{"compound": "the aqueous conversion of [Ti(C2H4NO2)2(OH)2] (distorted octahedral, singlet, ligand bound by 2 amine N and 2 carboxyl O) to [TiO(C2H4NO2)(C2H5NO2)(OH)] (trigonal bipyramidal, singlet, ligand bound by 1 amine N and 2 carboxyl O, protonated at amine N)", "system": "balanced by liquid water; ligand, in any protonation state: glycinate", "method": "PBE0-D3(BJ)/SMD//B3LYP-D4 with no outer waters", "remark": "not checked against measurements", "standard ΔG at 25 °C [kJ/mol]": 13.5}
{"compound": "polar orthorhombic (Pca21) HfO2 with La on 3.12% of the cation sites, Al on 3.12% of the cation sites and compensating vacancies on 1.56% of the O sites", "system": "stress-free, one quasi-random Hf30LaAlO63 cell, uniform polarization reversal with oxygen crossing the cation planes, through Pbcm", "method": "r2SCAN", "remark": "not checked against measurements", "ferroelectric switching energy barrier [meV per formula unit]": 164.1, "energy difference between the reversed and initial states at fixed dopant positions [meV per formula unit]": 1.4, "½ΔP on switching, c-axis component [μC/cm²]": 69.3}